Computed values

AM05 run on YCu2As2 [P-3m1] finished: DOS near EF (about ±0.2 eV) = 0.431 states/eV per atom
PET-MAD-S 1.6 (machine-learned potential) run on In₃Al₃P₅Bi [P3m1] finished: average volume per atom = 24.6 Å3/atom
r2SCAN+D3(BJ) run on KHIBr [P6₃mc] finished: computed energy band gap = 4.71 eV
HSE run on Ge₇C [Pmm2] finished: G_VRH = 65.17 GPa, E_VRH = 156.1 GPa, Poisson's ratio (Hill) = 0.198, empirical-model Hv = 9.841 GPa, longitudinal acoustic velocity (polycrystalline average) = 5.623 km s⁻¹, shear sound speed (polycrystalline) = 3.452 km s⁻¹
r²SCAN run on Sr2SnBi2 [Cmc21] (remark: without LO-TO splitting) finished: highest Γ-point phonon frequency = 141 cm-1
GGA-PBEsol run on ZnHgCd₄Te₆ [P3m1] (remark: doubtful: the gap is so narrow that the bands may be inverted) finished: conduction-band effective mass = 0.03 mₑ
HSE run on Cr₆N [P3̄1m], on the lattice of Cr6O finished: DOS near EF (about ±0.2 eV) = 0.480 states/eV per atom
r²SCAN run on Mg₂SrS₃ [P3̄m1], on the lattice of CaMg2S3 finished: mean nearest-neighbour distance = 2.638 Å, average Sr-site bond length (6 nearest neighbors) = 2.867 Å